Simulation summary

According to SCAN0, ordered Al0.5Ga0.5N [Cmmm] has a GaN–AlN mixing energy (P42/mnm endmembers as reference) of 5.226 meV per atom.